Calculated properties

crystal  space group  theory  remark  energy of mixing from TiS2 and ZrS2 in the Fd-3m structure [meV/atom]
ZrTi₃S₈  R3̄m, #166  vdW-DF2  doubtful: the cell and its end members may not have kept one structure  9.049